[r2SCAN+D4] tetragonal ordered Ga₀.₅Al₀.₅Br₂ (I4₁/a): net moment = 0.0 μB/atom
[HSE06 with spin-orbit coupling] monoclinic PbGe₂S₃ (P2₁/c): theoretical band gap = 1.6 eV
[r2SCAN+rVV10] CsRbSnO2 (P21/m): theoretical band gap = 2.0 eV
[r2SCAN+rVV10] tetragonal Tl₂HgGeSe₄ (I4̄2m): density = 7.66 g/cm³, energy above competing phases = -14 meV/atom, cohesive energy = 2.94 eV/atom; vs experimental value: density = 7.716 g/cm³ (tetragonal, calculated from X-ray cell)
[DFT-PBEsol] tetragonal HfTiTc (I4mm): volume = 17 Å³/atom
[r2SCAN+rVV10] orthorhombic Ba₂Ca₂Sb₂Te (P2₁2₁2₁): net moment = 0.0 μB/atom
[PET-OMAD] tetragonal CsSrOs₄P₄ (P4/mmm): rise of pressure for each kelvin at fixed volume and 300 K by a learned potential = 2.48 MPa/K
[r2SCAN+rVV10] orthorhombic Cs₂SnSb₂ (Ibam): lowest optical vibration at Γ = 37 cm⁻¹, highest vibration at Γ, with the longitudinal shift = 189 cm⁻¹
[DFT-r2SCAN] TlFeF4 (P4/mmm): density-of-states mass of the electrons = 33.42 mₑ, electron mass in the lightest direction = 30.87 mₑ, electrons' distance to the next band at their edge = 0.17 eV, density-of-states mass of the holes = 8.74 mₑ, hole mass in the lightest direction = 2.58 mₑ, hole mass in the heaviest direction = 17.73 mₑ
[vdW-DF-cx] MgNH (P4/nmm): net moment = 0.0 μB/atom
[DFT-r2SCAN] monoclinic Cs₂SbO₂(AsO₄) (P2₁/m): energy of formation = -1.8 eV/atom
[DFT-r2SCAN] Pb2CuIn3S7 (Cm) (remark: without LO-TO splitting): top optical phonon = 319 cm-1